Computed values

[HSE06 hybrid DFT] O interstitial at SiO2/4H-SiC interfaces on the two polar faces, 0.7 Å into the amorphous SiO2 from interface 1, the Si face, (0001), of 4H-SiC against SiO2, bonded to 1 C + 1 Si at charge +2, bonded to 1 Si at charge -2 (remark: one site in one model; this method missed its lab check): isotropic C-13 HFC of the atom with the most spin, q = +1 = 76.5 MHz
[RPBE] Mg diffusion along the coincidence interface of Rh(111) with Si-terminated 3C-SiC(111), matched at 4:3 surface cells, rotated by 30°, SiC strained by 0.7% and 0.7% (remark: the same calculation in r2SCAN missed its lab check; an idealized interface): migration energy of the Mg–vacancy pair on Rh sites along [-101] = 1.69 eV, migration energy of the Mg–vacancy pair on Rh sites along [1-21] = 1.69 eV
[DD-PBE0 on HSE06 geometries] wurtzite AlN, Hf_Al-O_N pair, charge +1, spin 1/2, about C1 symmetry, nucleus: Al with 4 N at 1.88 to 1.90 Å, 5.28 Å from the atom with the most spin: quadrupole coupling constant CQ(²⁷Al) = -1.78 MHz, spin density integrated over the atom's Voronoi cell = 0.010 electrons
[r2SCAN meta-GGA] NbOI2-type NbOCl2 monolayer, at -2% strain along the metal-oxygen chain axis with the other axis held, relaxed from a polar start (remark: not checked against measurements): 2D stress σ along the M–O–M chain axis, positive for tension = -2.55 N/m, σ_2D along the halogen-bridged axis (tensile > 0) = -0.10 N/m
[r²SCAN ΔSCF] amorphous In-Ga-Zn oxide (In:Ga:Zn = 5:1:6), O atom (neighbours Zn at 1.98 Å (which has 5 O), In at 2.01 Å (4 O), In at 2.04 Å (4 O); 3.12 Å from the defect) at an O vacancy holding one H (charge +1; as H on metal; the missing O was bonded to 2 In and 1 Ga; nearest metals Ga at 1.8 Å, In at 2.5 Å, In at 2.5 Å, Zn at 3.2 Å and In at 3.6 Å) (remark: not checked against measurements; a learned potential made the glass; without the cell's charged background, about 0.2 eV higher per unit of positive charge): O 1s core-level shift (CLS) from the mean O binding energy in the pristine film = 0.77 eV
[rev-vdW-DF2] a 5-atom Sb cluster on α-cristobalite SiO2(101) with 2.4 OSiMe3 and 2.4 OH per nm², unreacted with the surface (remark: the same calculation in r2SCAN+rVV10 missed its lab check; may include a change of the surface itself; an atom lies within the surface; the flat form isn't level): heaped or upright minus flat-lying energy difference = -1.18 eV
[r2SCAN meta-GGA] diamond cubic Si (space group Fd-3m, no. 227), Au_Si-Ga_Si pair, net spin 2 μB at charge 0 and 1 μB at charge -1 (remark: the spin is unsure; such values missed their lab check): relaxation energy in charge state 0, from the equilibrium geometry of charge state -1 = 0.12 eV, S (q = 0, from the q = -1 geometry) = 8.1, effective phonon energy ħΩ in charge state 0, along the 0/-1 configuration coordinate = 15 meV, relaxation energy in charge state -1, from the equilibrium geometry of charge state 0 = 0.09 eV, S (q = -1, from the q = 0 geometry) = 6.5, effective phonon energy ħΩ in charge state -1, along the 0/-1 configuration coordinate = 15 meV
[HISS] near-interface N_O in an a-Al2O3/a-InGaZn4O7 stack, 0.8 Å into the amorphous Al2O3 from interface 1, at a site bonded to 2 Al + 1 Zn (remark: one site in one model; the glass itself may hold the carrier; the same calculation in HSE06 missed its lab check): thermodynamic charge-state transition energy (+1/0) measured from the valence band top of amorphous InGaZn4O7 = 0.70 eV
[r2SCAN meta-GGA] MgO (space group Fm-3m), N on O's site next to Sc on Mg's site, charge 0, atom: N with 1 Sc at 2.00 Å and 5 Mg at 2.10 Å, part of the defect: ground-state partial charge on nitrogen from Bader analysis = -2.13 e
[DD-PBE0 on HSE06 geometries] cubic diamond (C), Al_C-Mg_C pair, charge +1, spin 1, about C3v symmetry, nucleus: Al with 9 C at 1.78 to 2.11 Å and 1 Mg at 2.12 Å, part of the defect, 3.63 Å from the atom with the most spin: quadrupole coupling constant CQ(²⁷Al) = 11.0 MHz, spin density integrated over the atom's Voronoi cell = 0.002 electrons
[r2SCAN meta-GGA] amorphous mixed oxide of indium, gallium and zinc in the atomic proportions 1:3:2, Ga atom (bonded to 5 O; 3.85 Å from the defect) at interstitial H (charge -1; as H on metal; nearest metals Zn at 1.8 Å, In at 2.0 Å, Zn at 2.6 Å, Ga at 2.8 Å and Ga at 2.9 Å) (remark: not checked against measurements; a learned potential made the glass; usually not the lowest form at this charge; without the cell's charged background, about 0.2 eV higher per unit of positive charge; with the core hole its sign may differ): initial-state Ga 1s core-level shift (CLS) from the mean Ga binding energy in the defect-free film = -0.04 eV, initial-state Ga 1s core-level binding energy shift relative to the same atom in the defect-free structure = -0.08 eV
[optB88-vdW on rev-vdW-DF2 geometries] adsorbate-free Rh(111) surface, ordered monolayer of the carboxylic acid C7H6O2 (R-COOH → RCOO* + ½ H2, R = phenyl), 4.6 molecules per nm², 2 per cell (remark: not checked against measurements): SAM formation energy per molecule vs the unfunctionalized surface and gas-phase precursor (negative if exothermic) = -1.40 eV